zb-Al0.67Sc0.33N supercell with Mg substituted at 18.8% of the cation positions and 6.25% of the N positions emptied to compensate, fully relaxed Al23Sc16Mg9N45 supercell, one special quasi-random structure / r2SCAN+rVV10 / effective coordination number of Al: 3.7 / mean interatomic distance from Al to its bonded neighbors: 1.895 Å / effective coordination number of Sc: 3.9 / mean interatomic distance from Sc to its bonded neighbors: 2.076 Å / effective coordination number of Mg: 3.3 / mean interatomic distance from Mg to its bonded neighbors: 2.036 Å
layered hexagonal (held flat) Al0.67Sc0.33N with Y on 8.33% of the cation sites, clamped to the wurtzite phase's (0001) plane at 0% biaxial strain, one quasi-random Al28Sc16Y4N48 cell / r2SCAN+rVV10 / effective coordination number of Al: 3.5 / mean interatomic distance from Al to its bonded neighbors: 1.874 Å / effective coordination number of Sc: 4.3 / mean interatomic distance from Sc to its bonded neighbors: 2.055 Å / effective coordination number of Y: 4.5 / mean interatomic distance from Y to its bonded neighbors: 2.176 Å
wurtzite AlN alloyed with Ca and Hf at 12.5% and 12.5% of the cation sites, respectively, fully relaxed Al36Ca6Hf6N48 supercell, one special quasi-random structure / r2SCAN+rVV10 / effective coordination number of Al: 3.9 / mean interatomic distance from Al to its bonded neighbors: 1.905 Å / effective coordination number of Hf: 4.0 / mean interatomic distance from Hf to its bonded neighbors: 2.050 Å / effective coordination number of Ca: 4.0 / mean interatomic distance from Ca to its bonded neighbors: 2.263 Å
monoclinic P21/c Hf0.5Zr0.5O2 with 6.25% cation-site Al doping and 1.56% of O sites vacant for charge compensation, film constrained in plane to the (001) net of the polar phase, biaxially strained by +1%, own lowest-energy orientation, alloy modeled by one Hf15Zr15Al2O63 SQS / r2SCAN+rVV10 / effective coordination number of Al: 5.2 / mean interatomic distance from Al to its bonded neighbors: 1.914 Å / effective coordination number of Hf: 6.6 / mean interatomic distance from Hf to its bonded neighbors: 2.116 Å / effective coordination number of Zr: 6.5 / mean interatomic distance from Zr to its bonded neighbors: 2.122 Å